DFT results

The C–N complex (C(i)–N(Si)) in diamond cubic Si (Fd-3m) (charge -1, C1 symmetry, local vibrational mode: the 2nd highest of 5) was studied in PBEsol at r2SCAN's lattice, where its harmonic vibrational frequency (64-site supercell, single k-point) equals 710 1/cm.

The band of the Si-O stretch of OH bonded to Si (mixed with the motion of the slab's own bonds; the lower in wavenumber of 2 such; one mode per cell) at the reacting site before the step O-H* + Si(nPr)Cl3 → O-Si(nPr)Cl2* + HCl on a-SiO2 surface at a coverage of 4.1 OH/nm² (computational cell 1.5 nm² in area) was studied in r2SCAN+rVV10 (remark: such values missed their lab check in r2SCAN+rVV10; one small patch, and a learned potential made the glass; less sure, as it couples to atoms that were held), where its harmonic normal-mode frequency equals 924 1/cm and its harmonic wavenumber with deuterium substituted for hydrogen equals 907 1/cm.

The band of the rock of CH3 bonded to C (mixed with the rock of CH2 bonded to C and N; the 4th highest in wavenumber of 4 such; one mode per cell) at the reacting site after the step Hf(NEtMe)4 → Hf(NEtMe)3* + NEtMe* on clean (0001) surface of the β polymorph of Si3N4 (computational cell 1.5 nm² in area) was studied in rev-vdW-DF2 (remark: such values missed their lab check in r2SCAN+rVV10; the product may have lower forms), where its harmonic normal-mode frequency equals 773 1/cm.

The H–Mg complex (H(i)–Mg(Hf)) in baddeleyite-type HfO2 (charge -1, C1 symmetry, local vibrational mode: the 2nd highest of 3, a bend or wag of H across its bond to O) was studied in PBEsol at r2SCAN's lattice, where its mode frequency (harmonic) equals 1213 1/cm.

Within RPBE at r2SCAN's lattice, the H–Mg complex (H(i)–Mg(Al)) in sapphire (Al2O3) (charge 0, C1 symmetry, local vibrational mode: the 3rd highest of 3, a bend or wag of H across its bond to O) is found to have a mode frequency (harmonic) of 1023 1/cm.

Within HSE06 at r2SCAN's lattice, the F–B complex (F(C)–B(C)) in 4H-SiC (P63mc) (4H polytype, charge +2, Cs symmetry, local vibrational mode: the highest of 2, mainly a stretch of Si-B) (remark: may lie within the host's longitudinal optical band) is found to have a mode frequency (harmonic) of 997 1/cm.

The band of the symmetric C-H stretch of CH3 bonded to N (5 modes per cell) at the reacting site after the step N-H* + Hf(NMe2)4 → N-Hf(NMe2)3* + HNMe2 on AlN(10-10) with NH2 and H coadsorbed one per site on all first-layer Al and N atoms respectively (computational cell 0.9 nm² in area) was studied in GGA-PBEsol (remark: the product may have lower forms), where its intensity-weighted average harmonic wavenumber equals 2819 1/cm.